Crystal  Symmetry  Case  Method  Result
chloromagnesite (MgCl$_2$)  -  under biaxial strain of +2% in the (0001) plane  PET-OMat-S+D3(BJ) (machine-learned potential)  strain energy E$_s$ 4.457 meV atom⁻¹; mean in-plane normal stress in the tension-positive convention 1.578 GPa
Al6 As2 P3 Sb1  C2  -  HSE06@PBE  calculated direct gap E$_g$,dir 1.813 eV
As4 Mn1 Na6  P6$_3$mc  -  PBE  E$_f$ -0.34 eV/atom
Al1 Ga1 Sb2  P3m1  -  PBEsol+D3(BJ)  harmonic average of the effective mass of holes over crystal directions 0.117 m0